monoclinic Ga2O3, Be–Hf complex (Be_Ga–Hf_Ga), minimum-energy configuration at every charge state
functional: HSE
remark: not checked against measurements
relaxation volume in charge state 0: -1.1 Å³
slope of the defect formation energy versus biaxial strain in the (001) plane (tensile positive) for charge state 0: 8 meV/%
strain derivative of the defect formation energy under uniaxial tension along [100], charge state 0: -5 meV/%

AlN (F-43m, cubic), Al-site Sc at the (111) ISF, charge state 0
functional: r2SCAN (VASP)
relaxation volume far from the fault: 7.7 Å³

4H-SiC, Mg–F complex (Mg_Si–F_i), minimum-energy configuration at every charge state
functional: DD-r2SCAN
remark: the spin is unsure; not checked against measurements
relaxation volume at charge +1, Fermi level at the top of the valence band: 15.0 Å³
V_rel (q = +1, EF = CBM): 15.5 Å³
dE_f/dε_∥ ((001) biaxial strain, tension positive, charge state +1, EF = E_VBM): -343 meV/%
lowest slope of formation energy vs. tensile strain among defect orientations, uniaxial stress along [100], charge +1, Fermi level at the valence band maximum: -137 meV/%
maximum strain derivative of the defect formation energy over orientations, uniaxial tension along [100], charge state +1, Fermi level at the VBM: -137 meV/%

CuAu-I ordered InGaAs2 (P-4m2), Se on As's site next to a vacancy of As, an ordered alloy, in the lowest form on its migration path
functional: HSE
remark: the pair may not be bound; a rival form or path lies close; not checked against measurements
relaxation volume at charge +2, Fermi level at the top of the valence band: -2.5 Å³
V_rel (q = +2, EF = CBM): 30.8 Å³

corundum (Al2O3), C–Zr complex (C_O–Zr_Al), minimum-energy configuration at every charge state
functional: HSE
remark: not checked against measurements
relaxation volume at charge -1, Fermi level at the top of the valence band: 17.6 Å³
V_rel (q = -1, EF = CBM): 9.3 Å³
dE_f/dε_∥ ((001) biaxial strain, tension positive, charge state -1, EF = E_VBM): -575 meV/%
lowest slope of formation energy vs. tensile strain among defect orientations, uniaxial stress along [100], charge -1, Fermi level at the valence band maximum: -209 meV/%
maximum strain derivative of the defect formation energy over orientations, uniaxial tension along [100], charge state -1, Fermi level at the VBM: -194 meV/%

diamond (C), Be–Ge complex (Be_C–Ge_C), minimum-energy configuration at every charge state
functional: DD-r2SCAN
remark: the pair may not be bound
relaxation volume at charge -2, Fermi level at the top of the valence band: 14.3 Å³
V_rel (q = -2, EF = CBM): 12.6 Å³
dE_f/dε_∥ ((001) biaxial strain, tension positive, charge state -2, EF = E_VBM): -749 meV/%
lowest slope of formation energy vs. tensile strain among defect orientations, uniaxial stress along [110], charge -2, Fermi level at the valence band maximum: -382 meV/%
maximum strain derivative of the defect formation energy over orientations, uniaxial tension along [110], charge state -2, Fermi level at the VBM: -359 meV/%

AlAs, Be–Si complex (Be_Al–Si_Al), minimum-energy configuration at every charge state
functional: r²SCAN
remark: not checked against measurements
relaxation volume in charge state 0: -15.4 Å³
minimum dE_f/dε over defect orientations for biaxial tensile strain in the (001) plane, charge state 0: 76 meV/%
upper bound over defect orientations of the formation energy change per unit tensile biaxial strain in the (001) plane, defect charge 0: 78 meV/%
dE_f/dε for uniaxial stress ∥ [110] (ε > 0 in tension, q = 0, min. over orientations): 37 meV/%
highest slope of formation energy vs. tensile strain among defect orientations, uniaxial stress along [110], charge 0: 38 meV/%

beta-Si3N4 (P63/m), Hf on Si's site next to a vacancy of N, in its lowest form at each charge
functional: HSE
remark: not checked against measurements
relaxation volume at charge -1, Fermi level at the top of the valence band: 8.6 Å³
V_rel (q = -1, EF = CBM): 6.4 Å³
dE_f/dε_∥ ((001) biaxial strain, tension positive, charge state -1, EF = E_VBM): -231 meV/%
lowest slope of formation energy vs. tensile strain among defect orientations, uniaxial stress along [100], charge -1, Fermi level at the valence band maximum: -126 meV/%
maximum strain derivative of the defect formation energy over orientations, uniaxial tension along [100], charge state -1, Fermi level at the VBM: -34 meV/%

m-HfO2, Ca–vacancy complex (Ca_Hf–V_O), minimum-energy configuration at every charge state
functional: r²SCAN
remark: not checked against measurements
relaxation volume at charge -1, Fermi level at the top of the valence band: 6.4 Å³
V_rel (q = -1, EF = CBM): 5.6 Å³

Si, N–Se complex (N_Si–Se_Si), minimum-energy configuration at every charge state
functional: DD-r2SCAN
relaxation volume in charge state 0: -17.8 Å³
slope of the defect formation energy versus biaxial strain in the (001) plane (tensile positive) for charge state 0: 139 meV/%
dE_f/dε for uniaxial stress ∥ [110] (ε > 0 in tension, q = 0, min. over orientations): -1 meV/%
highest slope of formation energy vs. tensile strain among defect orientations, uniaxial stress along [110], charge 0: 132 meV/%

bixbyite In2O3 (Ia-3), C on O's site next to Mo on In's site, in its lowest form at each charge
functional: HSE
remark: an unsure charge correction; not checked against measurements
relaxation volume at charge +3, Fermi level at the top of the valence band: 5.2 Å³
V_rel (q = +3, EF = CBM): 23.0 Å³

diamond-cubic Ge (Fd-3m), Sb on Ge's site next to a vacancy of Ge, in its lowest form at each charge
functional: DD-r2SCAN
relaxation volume at charge -2, Fermi level at the top of the valence band: -8.3 Å³
V_rel (q = -2, EF = CBM): -23.8 Å³
lowest (most negative or least positive) strain derivative of the formation energy among defect orientations, (001) biaxial tension, charge state -2, Fermi level at the valence band maximum: 30 meV/%
maximum dE_f/dε over defect orientations for biaxial tensile strain in the (001) plane, q = -2, EF at the VBM: 90 meV/%
lowest slope of formation energy vs. tensile strain among defect orientations, uniaxial stress along [110], charge -2, Fermi level at the valence band maximum: 3 meV/%
maximum strain derivative of the defect formation energy over orientations, uniaxial tension along [110], charge state -2, Fermi level at the VBM: 85 meV/%

alpha-quartz SiO2 (P3221), Ge on Si's site next to S on O's site, in its lowest form at each charge
functional: HSE
remark: not checked against measurements
relaxation volume at charge +1, Fermi level at the top of the valence band: 12.3 Å³
V_rel (q = +1, EF = CBM): 29.1 Å³

hafnon (HfSiO4), Al–B complex (Al_Si–B_Si), minimum-energy configuration at every charge state
functional: r²SCAN
remark: not checked against measurements
relaxation volume in charge state 0: 3.1 Å³
slope of the defect formation energy versus biaxial strain in the (001) plane (tensile positive) for charge state 0: -1 meV/%
dE_f/dε for uniaxial stress ∥ [100] (ε > 0 in tension, q = 0, min. over orientations): -56 meV/%
highest slope of formation energy vs. tensile strain among defect orientations, uniaxial stress along [100], charge 0: 56 meV/%

wurtzite GaN (P63mc), Sn on Ga's site next to a vacancy of Ga, in its lowest form at each charge
functional: r²SCAN
remark: not checked against measurements
relaxation volume at charge -1, Fermi level at the top of the valence band: 7.7 Å³
V_rel (q = -1, EF = CBM): 1.9 Å³
dE_f/dε_∥ ((001) biaxial strain, tension positive, charge state -1, EF = E_VBM): -144 meV/%
lowest slope of formation energy vs. tensile strain among defect orientations, uniaxial stress along [100], charge -1, Fermi level at the valence band maximum: -69 meV/%
maximum strain derivative of the defect formation energy over orientations, uniaxial tension along [100], charge state -1, Fermi level at the VBM: -31 meV/%

wurtzite BeO, beryllium divacancy (V_Be–V_Be), minimum-energy configuration at every charge state
functional: HSE
remark: not checked against measurements
relaxation volume in charge state 0: 5.0 Å³
slope of the defect formation energy versus biaxial strain in the (001) plane (tensile positive) for charge state 0: -102 meV/%
dE_f/dε for uniaxial stress ∥ [100] (ε > 0 in tension, q = 0, min. over orientations): -76 meV/%
highest slope of formation energy vs. tensile strain among defect orientations, uniaxial stress along [100], charge 0: 26 meV/%

GaP, Ga-site Hf (Hf_Ga), minimum-energy configuration at every charge state
functional: DD-r2SCAN
remark: not checked against measurements
relaxation volume in charge state 0: 11.7 Å³
minimum dE_f/dε over defect orientations for biaxial tensile strain in the (001) plane, charge state 0: -86 meV/%
upper bound over defect orientations of the formation energy change per unit tensile biaxial strain in the (001) plane, defect charge 0: -56 meV/%
dE_f/dε for uniaxial stress ∥ [110] (ε > 0 in tension, q = 0, min. over orientations): -42 meV/%
highest slope of formation energy vs. tensile strain among defect orientations, uniaxial stress along [110], charge 0: -27 meV/%

B2 RuAl (Pm-3m), P on Ru's site
functional: GGA-PBEsol
remark: not checked against measurements
V_rel: 2.2 Å³
dE_f/dε for biaxial strain in the (001) plane, tension positive: -32 meV/%
∂E_form/∂ε for [100] uniaxial loading with free lateral relaxation, tensile strain positive: -11 meV/%

cubic Y2O3 (Ia-3), Sb on Y's site, in its lowest form at each charge
functional: r²SCAN
remark: not checked against measurements
relaxation volume at charge +2, Fermi level at the top of the valence band: -8.8 Å³
V_rel (q = +2, EF = CBM): -0.1 Å³
dE_f/dε_∥ ((001) biaxial strain, tension positive, charge state +2, EF = E_VBM): 81 meV/%
lowest slope of formation energy vs. tensile strain among defect orientations, uniaxial stress along [110], charge +2, Fermi level at the valence band maximum: 22 meV/%
maximum strain derivative of the defect formation energy over orientations, uniaxial tension along [110], charge state +2, Fermi level at the VBM: 43 meV/%

α-quartz GeO2 (P3121), F on O's site next to F on O's site, in its lowest form at each charge
functional: DD-r2SCAN
remark: not checked against measurements
relaxation volume in charge state 0: 6.6 Å³
slope of the defect formation energy versus biaxial strain in the (001) plane (tensile positive) for charge state 0: -48 meV/%
dE_f/dε for uniaxial stress ∥ [100] (ε > 0 in tension, q = 0, min. over orientations): -29 meV/%
highest slope of formation energy vs. tensile strain among defect orientations, uniaxial stress along [100], charge 0: -1 meV/%

cubic BAs, Ta interstitial (Ta_i), in the lowest-energy configuration along its migration path
functional: GGA-PBEsol
remark: not checked against measurements
relaxation volume at charge +1, Fermi level at the top of the valence band: 23.2 Å³
V_rel (q = +1, EF = CBM): 22.1 Å³

RhSi (Pnma), I migration by the interstitial mechanism, at rest I takes a site of Si and pushes that atom out, at the highest saddle for diffusion in three dimensions, I next to 3 Rh and 3 Si, host Rh/Si displaced off the lattice sites
functional: r²SCAN
remark: rough, from a coarse k-mesh
V_rel: 34.8 Å³

CaF2 (Fm-3m, cubic), Zn interstitial (Zn_i), in the lowest-energy configuration along its migration path
functional: r²SCAN
remark: not checked against measurements
relaxation volume in charge state 0: 21.9 Å³

InP, Be–Mg complex (Be_In–Mg_In), minimum-energy configuration at every charge state
functional: DD-r2SCAN
remark: the pair may not be bound
relaxation volume at charge -2, Fermi level at the top of the valence band: -26.5 Å³
V_rel (q = -2, EF = CBM): -54.6 Å³
lowest (most negative or least positive) strain derivative of the formation energy among defect orientations, (001) biaxial tension, charge state -2, Fermi level at the valence band maximum: 100 meV/%
maximum dE_f/dε over defect orientations for biaxial tensile strain in the (001) plane, q = -2, EF at the VBM: 110 meV/%
lowest slope of formation energy vs. tensile strain among defect orientations, uniaxial stress along [110], charge -2, Fermi level at the valence band maximum: 48 meV/%
maximum strain derivative of the defect formation energy over orientations, uniaxial tension along [110], charge state -2, Fermi level at the VBM: 55 meV/%